Compound	Symmetry	Case	Method	Remark	Result
amorphous oxide of Ga and Zn in the atomic ratio 1:5	-	Ga atom (neighbours O at 1.82, 1.83, 1.85 and 1.94 Å; nearest metal Zn at 2.99 Å; 3.6 Å from the defect) at interstitial H (charge +1; as a hydroxyl; nearest metals Zn at 2.6 Å, Zn at 2.7 Å, Zn at 2.8 Å, Zn at 3.0 Å and Zn at 3.0 Å)	LAK ΔSCF on r2SCAN geometries	not checked against measurements; a learned potential made the glass; includes a lasting rearrangement of the glass; without the cell's charged background, about 0.2 eV higher per unit of positive charge	core-level Ga 2p binding-energy shift (relative to its element's mean in the defect-free film) -0.19 eV
Ta at the Mo(110)/Ru(0001) coincidence interface	-	1 solute per 1.05 nm², 15:16 surface unit cell match, twist angle 24.7°, Ru strain 3% and 0.9%	r2SCAN	not checked against measurements; an idealized interface, with no sites tried inside the Ru	free-surface segregation energy from a substitutional site in bulk Mo (negative if bound) (solute on the Mo fracture surface) 0.02 eV
a free-standing (11-20) film of 5 cation layers cut from wurtzite (P63mc) ZnO	-	bare	HSE06 on r2SCAN+rVV10 geometries	not checked against measurements; the k-mesh can miss a band edge	electron affinity (from the bulk band edge, mean of both faces) 4.58 eV
aqueous conversion of [Cu(H2P2O7)(H2O)5] (octahedral, doublet, ligand bound by 1 phosphoryl O, protonated at phosphoryl O ×2) to [Cu(H2P2O7)(H2O)4] (square pyramidal, doublet, ligand bound by 1 phosphoryl O, protonated at phosphoryl O ×2)	-	balanced by liquid water; ligand, in any protonation state: pyrophosphate	r2SCAN-D4/SMD//B3LYP-D4 with no outer waters	not checked against measurements	standard Gibbs energy change at 25 °C -0.2 kJ/mol
gas-phase reaction CH2CCHC(CH2)OH → CH2CCHCCH + H2O	-	-	CCSD(T)//PBE0-D3(BJ)	the same calculation in ωB97M-V missed its lab check on main-group barriers	activation enthalpy at 298 K (one step) 299.3 kJ/mol
clean (0001) surface of ruthenium	-	reaction Ru(C6H6)(chd) → Ru(chd)* + C6H6* (Ru(C6H6)(chd) = (benzene)(1,3-cyclohexadiene)ruthenium), 1.01 nm² supercell	r2SCAN+rVV10	not checked against measurements	reaction energy (from the separated reactants to the adsorbed products) -4.12 eV
selenium–cadmium neutral-atom pair in isolation	-	μ < 0 if Cd is δ−, lowest-energy electronic solution found	scalar-relativistic r2SCAN	-	dipole moment (0.7 Å apart) 0.93 D; dipole moment (0.8 Å apart) -1.01 D; dipole moment (0.9 Å apart) -0.95 D; dipole moment (1 Å apart) -0.20 D; dipole moment (1.1 Å apart) 0.48 D; dipole moment (1.2 Å apart) 1.08 D
monoclinic zirconium oxide	P21/c, No. 14	H(i)-V(O) pair, charge 0, at a 3-fold site of O, C1 symmetry, atom: the defect's H, with 3 Zr and 2 O as neighbours	r2SCAN	the H fills the vacancy	on-site force constant (stiffest axis, with all other atoms held) 7.03 eV/Å²; on-site force constant (middle axis, with all other atoms held) 4.38 eV/Å²; on-site force constant (softest axis, with all other atoms held) 1.33 eV/Å²; harmonic zero-point energy with H less that with D 55 meV
aqueous cleavage of the Ge-N bond of Ge(OH)3-NHGeH3 (a cluster model of germanium oxynitride) by HCl	-	explicit solvation by 3 extra waters, 1 molar etchant in preassociated form, associative channel	PBE0-D3(BJ)/SMD//B3LYP-D4	this method missed its lab check; the change with temperature is unreliable	log10 of the Eyring rate per bond in s⁻¹ (80 °C, 1 mol/L of preassociated etchant) 6.6
a-In–Ga–Zn–O with cation ratio In:Ga:Zn = 1:3:6	-	O atom (bonded to 4 Zn; 2.87 Å from the defect) at an O vacancy (charge 0; the missing O was bonded to 4 Zn; nearest metals Zn at 1.6 Å, Zn at 1.7 Å, Zn at 1.8 Å, Zn at 1.9 Å and Zn at 2.7 Å)	HSE06 on r2SCAN geometries	such values missed their lab check; a learned potential made the glass	quadrupole coupling C_Q of ¹⁷O 3.06 MHz
gaseous SnS2	-	name: tin disulfide	ωB97M-V//ωB97X-D3(BJ)	-	S 3p share of the orbital emptied by vertical ionization 98 %; root-mean-square radius of the orbital emptied by vertical ionization 2.4 Å
Σ3 [1-10] asymmetric tilt grain boundary with (22-1)/(001) boundary planes in fcc Au	-	-	RPBE	the same calculation in r2SCAN missed its lab check	grain boundary energy 0.218 J/m²
the aqueous cleavage of the Ga-As bond of Ga(OH)2(H2O)-AsH2 (a cluster model of GaAs) by OH⁻	-	3 further explicit waters, etchant at 1 mol/L, hydrolysis	ωB97M-V/SMD//B3LYP-D4	this method missed its lab check; the metal has fewer neighbors than in many solids, so may react far more easily than its film; the metal may hold too few waters; ωB97M-V's barriers on metals are below measured ones	Gibbs energy barrier at 25 °C (largest rise from the reactants or any minimum reached first) 82.7 kJ/mol; log10 of the Eyring rate per bond in s⁻¹ (25 °C, 1 mol/L of etchant) -1.7
hexagonal molybdenum(IV) telluride	-	B(i) defect, best-case growth conditions for incorporation, μ_B = -0.23 eV with the elemental standard state as zero	r2SCAN+rVV10 with HSE06 band edges	a lower state may be missing; not checked against measurements	formation energy with Fermi level at valence band top (charge +1) 0.94 eV; formation energy with Fermi level at valence band top (charge 0) 1.65 eV; formation energy with Fermi level at valence band top (charge -1) 2.49 eV; formation energy with Fermi level in mid gap 1.53 eV
an isolated pair of neutral C and Bi atoms	-	lowest electronic state found, head-on collision, by centre-of-mass energy	scalar-relativistic Hartree-Fock	not checked against measurements	distance of closest approach (at 300 eV) 0.687 Å; distance of closest approach (at 1000 eV) 0.4695 Å; distance of closest approach (at 3000 eV) 0.3097 Å
an isolated pair of neutral Li and Mg atoms	-	lowest electronic state found, classical scattering by the repulsive part of the potential, by centre-of-mass energy	scalar-relativistic LDA	not checked against measurements	momentum-transfer cross section (at 100 eV) 1.29 Å²; momentum-transfer cross section (at 300 eV) 0.586 Å²; momentum-transfer cross section (at 1000 eV) 0.183 Å²; momentum-transfer cross section (at 3000 eV) 0.0556 Å²
Cu	Fm-3m	solute Ru on the (100) surface, unreconstructed, with the step along [011], on the vicinal (9 -1 1) surface with terraces 11.4 Å wide, one Ru per 7.6 Å of step, with Ru in place of a step-edge Cu atom	PBEsol	-	magnetic moment of Ru 0.6 μB
a-InGaZnO4 (cooling rate 270 K/ps)	-	O atom (bonded to 3 In; 2.96 Å from the defect) at interstitial H (charge -1; as a hydroxyl; nearest metals In at 2.6 Å, In at 2.7 Å, Ga at 2.8 Å, In at 2.8 Å and In at 3.0 Å)	r2SCAN	such values missed their lab check; a learned potential made the glass; metals trap two of the electrons, and in HSE06 such forms are almost never as stable as charge +1; includes a lasting rearrangement of the glass	quadrupole coupling C_Q of ¹⁷O 5.27 MHz; field-gradient asymmetry η 0.24
Ti substituting for Al at the Σ5 (310)[001] symmetric tilt grain boundary in CsCl-type RuAl	-	most stable site, one solute atom per 0.84 nm²	r2SCAN	-	shortest Ti-Ru distance from the solute 2.56 Å; shortest Ti-Al distance from the solute 2.82 Å; Bader charge of the Ti solute 1.49 e; Voronoi volume of the Ti solute 13.6 Å³
Al-substituted (Ni site) asymmetric 52.2° Σ75 (3 -4 0)/(2 -11 10) boundary in NiAl (CsCl type)	-	6.5 antisite defects per nm², lowest-energy structure found	LAK + Landauer transport	the same calculation in r2SCAN missed its lab check on pure metals' clean boundaries; includes any change in the boundary's own structure; may depend on the cell's size; may not be converged	specific resistance added to the clean boundary's 0.251 fΩ m²
silver–tellurium neutral-atom pair in isolation	-	state: lowest found, energy reference: free atoms	scalar-relativistic CCSD(T)	not checked against measurements	interaction energy (1.5 Å apart) 29.09 eV; interaction energy (1.6 Å apart) 18.08 eV; interaction energy (1.8 Å apart) 6.158 eV; interaction energy (2 Å apart) 1.016 eV; interaction energy (2.2 Å apart) -1.109 eV; interaction energy (2.4 Å apart) -1.852 eV
post-reaction complex for the gas-phase ligand metathesis MoOCl4 + AlH3 → MoH(O)Cl3 + AlH2Cl	-	2S+1 = 1	ωB97X-V	-	Mo-Cl distance (bond that the reaction breaks) 4.28 Å; Mo-Cl Mayer bond order (bond that the reaction breaks) 0.00; Al-H distance (bond that the reaction breaks) 4.68 Å; Al-H Mayer bond order (bond that the reaction breaks) 0.00; Mo-H distance (bond that the reaction forms) 1.63 Å; Mo-H Mayer bond order (bond that the reaction forms) 0.86
calcium-doped HfO2 in the polar Pca2_1 phase, Ca on 3.12% of cation sites with compensating V_O on 1.56% of O sites	-	(111) film, +3% biaxial strain, Hf31CaO63 SQS cell, homogeneous polarization switching with polar and spacer layers interchanged	LDA	not checked against measurements; another path to the same state is lower	switching barrier 84.9 meV per formula unit
a-In–Ga–Zn–O with cation ratio In:Ga:Zn = 3:1:1	-	Ga atom (bonded to 4 O at 1.83 to 1.90 Å), non-defective cell, melt-quench realization 4	r2SCAN	such values missed their lab check; a learned potential made the glass; the sign means little, as η is near 1	quadrupole coupling C_Q of ⁷¹Ga -13.0 MHz; field-gradient asymmetry η 0.90
V (single atom) / free-standing 1L h-BN with tetravacancy (1 B + 3 adjacent atoms missing)	-	-	HSE06+rVV10 on r2SCAN+rVV10 geometries	the same calculation in r2SCAN+rVV10 missed its lab check	binding energy (at its deepest site, against the free atom, positive if bound) 2.34 eV; energy relative to an adatom on the pristine sheet (at its deepest site) -1.79 eV
threefold-coordinated Si with a dangling bond and three Si neighbours near the interface of SiO2 with Si0.75Ge0.25(001) pseudomorphically strained to Si	-	0.8 angstroms inside the Si0.75Ge0.25 from interface 2	HSE06	one site in one model; shallow levels aren't counted	stable charge with the Fermi level at the VBM of Si0.75Ge0.25 0.00 e; stable charge with the Fermi level at the CBM of Si0.75Ge0.25 -1 e
Al2O3 on Al0.25Ga0.75N(0001)	-	Al atom (bonded to 3 O at 1.77 to 1.81 Å and 1 N at 1.89 Å; 1.0 Å into the amorphous Al2O3 from the interface at the N face (000-1) of Al0.25Ga0.75N) in a stack	HSE06 ΔSCF	atoms' shifts narrowly missed their lab check; one small model of the interface; the glass has partly ordered; the frozen core made Al's shifts 12% off in test molecules; includes this model's interface dipole	core-level Al 2p binding-energy shift (relative to the mean line inside the Al0.25Ga0.75N) 1.01 eV
the second transition state in the aqueous cleavage of the Si-O bond of Si(OH)2F-OSiH3 (a cluster model of SiO2) by two HF	-	3 further explicit waters, etchant at 1 mol/L, its parts already together, associative path; at this point: 2 H transfers	ωB97M-V/SMD//B3LYP-D4	-	Si-O Wiberg bond order (bond to the leaving group) 0.69; intrinsic atomic orbital charge on the central Si 1.97 e; intrinsic atomic orbital charge on the leaving O -1.02 e
an adlayer of atomic N on Ni-terminated δ-Ni2Si(100) (axes b < a < c)	-	1.05 nm² cell	RPBE//rev-vdW-DF2	not checked against measurements	mean formation energy per adsorbate (1.0 per nm², against N2(g)) 0.56 eV; mean formation energy per adsorbate (3.8 per nm², against N2(g)) 0.68 eV
one adsorbed Rh atom at a B-type step (triangular microfacet) of Rh(111) with an alternating Rh–Ti step edge	-	-	transition-state theory on PBEsol	the same calculation in r2SCAN+rVV10 missed its lab check on barriers; the adatom is metastable, as it's lower once it enters or rearranges the surface; the added element's arrangement is assumed; the prefactor is assumed, and may be tenfold off; only a scale, as the barrier is under 3 kT	rate per path of descending the step by exchange (25 °C) 1.4e+12 s⁻¹; rate per path of descending the step by exchange (100 °C) 1.5e+12 s⁻¹; rate per path of descending the step by exchange (250 °C) 1.7e+12 s⁻¹; rate per path of descending the step by exchange (400 °C) 1.8e+12 s⁻¹
gaseous HfMeF3⁺	-	doublet, cation of: trifluoro(methyl)hafnium	ωB97X-D3(BJ)	-	Hirshfeld charge on the Hf atom 1.22 e; Hirshfeld charge on the methyl ligand 0.40 e; Hirshfeld charge on each F atom -0.20 e; Hirshfeld spin population on the Hf atom 0.21; Hirshfeld spin population on the methyl ligand 0.78; Hirshfeld spin population on each F atom 0.00
P-doped amorphous SiO2 (PSG) with eight Si atoms for every P atom (simulation cell Si32P4O74)	-	one CH4 molecule, transition state, bottleneck of one cell, ring atoms: 7 Si, 2 P and 9 O, center to nearest atom of unperturbed glass: 1.8 Å, shortest contact: 2.02 Å for H–O	r2SCAN+rVV10	the glass is a bond-switching model	harmonic wavenumber of the guest with the glass held still (7th highest mode) 1370 cm-1; harmonic wavenumber of the guest with the glass held still (8th highest mode) 1370 cm-1; harmonic wavenumber of the guest with the glass held still (9th highest mode) 1330 cm-1; harmonic wavenumber of the guest with the glass held still (10th highest mode) 550 cm-1; harmonic wavenumber of the guest with the glass held still (11th highest mode) 440 cm-1; harmonic wavenumber of the guest with the glass held still (12th highest mode) 400 cm-1